Simulation summary

When the initial uptake of bis(ethylcyclopentadienyl)ruthenium after the inhibitor butanal (100 Pa; a layer with a one-molecule gap in each cell wherever it stays) on bare W(110) vs. methylated a-SiO2 as a SiOCH model (2.8 nm⁻² Si-CH3, 1.4 nm⁻² OH) (gas-phase precursor at a pressure of 10 Pa) is calculated with transition-state theory on optB88-vdW//r²SCAN+rVV10 (no better than guessing on published processes) (remark: r2SCAN+rVV10 missed its lab check on sticking probabilities; first steps on ideal surfaces, not a film's selectivity; one patch of a glass that a learned potential made; the slab may have a lower form; this approach missed its lab check on selectivity; uptake on SiOCH may be too high; uptake on W(110) may be too high), the log10 of the uptake rate on W(110) over that on SiOCH (250 °C) is 13.4 and the log10 of the uptake rate on W(110) over that on SiOCH (350 °C) is 10.4.